{"formula": "gaseous Sc(OH)(OiPr)2⁻", "case": "doublet, anion of: hydroxodiisopropoxoscandium", "xc": "ωB97X-D3(BJ)", "shortest center-to-ligand Sc-O distance [angstrom]": 1.932, "maximum centre-to-ligand Sc–O distance [angstrom]": 1.951, "smallest O–Sc–O bond angle [°]": 112, "largest ∠O–Sc–O [°]": 113}